Calculated properties

formula  method  remark  result
Ti(CH3)2* dissociation to Ti(CH3)* and CH3* on the silicon-terminated (021) surface of C49-phase TiSi2 (a < c < b setting)  rev-vdW-DF2  the path may not begin at the reactant's pose; DFT didn't follow the whole path  d(Ti–C) at the transition state for the bond being cleaved 2.32 Å; magnitude of the TS imaginary frequency with the slab atoms held fixed 59 cm-1; Q_ads^TS (Bader, net) 0.18 e; zero-point energy correction to the forward activation energy -0.04 eV
COH adsorbed on N/Ti-terminated TiN(100)  optB88-vdW//rev-vdW-DF2  the same calculation in rev-vdW-DF2 missed its lab check  ΔE_f (vs. CH4(g), H2O(g), H2(g)) 2.88 eV